{"formula": "Ge2 Ni2 Sm1(100)", "sg": "I4/mmm, tetragonal", "case": "4.1 Å thick", "xc": "HSE12", "computed band gap [eV]": 0.00}
{"formula": "Hf3 Mo4 Si4 Zr1", "sg": "Pm, monoclinic", "xc": "r2SCAN", "density of states within about 0.4 eV of the Fermi level [states/eV per atom]": 0.418, "energy of mixing from HfMoSi and ZrMoSi in the Pnma structure [meV/atom]": 0.631}
{"formula": "Au3 In2 Pd2", "case": "(100) slab, about 9 Å thick, orientation given in the ordered crystal's axes, with silver in place of the outermost palladium", "xc": "r2SCAN", "work function [eV]": 4.24}
{"formula": "Sr3Pt4Al4", "sg": "I-42m", "case": "Zn substituting for Al, 1 in 12", "xc": "AM05", "remark": "doubtful: it includes the strain energy of another functional's geometry", "substitution energy [eV]": 0.71}
{"formula": "Ba1 I1 Na1 O6 Sr1", "sg": "F-43m, cubic", "xc": "PBEsol", "density [g/cm³]": 5.525, "lattice constant a [Å]": 8.272, "mean distance from Ba to its 12 nearest neighbours [Å]": 2.928, "mean distance from Sr to its 12 nearest neighbours [Å]": 2.928}
{"formula": "Cr1 Cu1 O3 S1 Sr2(100)", "sg": "P4/nmm, tetragonal", "case": "9.7 Å thick", "xc": "r2SCAN", "electron affinity [eV]": 2.01}
{"formula": "C1 Hf1 Ru1 W1", "sg": "P-6m2, hexagonal", "case": "Re substituting for W, on 1 of 8 sublattice sites", "xc": "OFR2", "remark": "doubtful: it includes the strain energy of another functional's geometry", "substitution energy [eV]": 0.50}
{"formula": "Al2 Ca3 O6(101)", "sg": "I4/mmm, tetragonal", "case": "3.6 Å thick", "xc": "HSE06", "surface energy [J/m2]": 0.97}
{"formula": "Ag4 Pd1 Zn5", "sg": "P4/mmm, tetragonal", "xc": "LDA", "density of states within about 0.2 eV of the Fermi level [states/eV per atom]": 0.294}
{"formula": "Ga1 Nb1 Zn1", "sg": "P4/nmm, tetragonal", "xc": "PBEsol+DMFT", "largest lasting moment of a d shell in the paramagnet [μB]": 0.070, "largest instantaneous moment of a d shell [μB]": 1.750, "mass enhancement of the quasiparticles": 1.107}
{"formula": "Ti3FeIr2", "sg": "P4/mmm", "xc": "vdW-DF", "density of states within about 0.2 eV of the Fermi level [states/eV per atom]": 0.799}
{"formula": "Ta2W2S3Se5", "sg": "Pm", "case": "neutral Se interstitial, 24-atom cell, from the pure elements", "xc": "HSE06+D3(BJ)", "remark": "doubtful: it includes the strain energy of another functional's geometry", "formation energy [eV]": 1.52}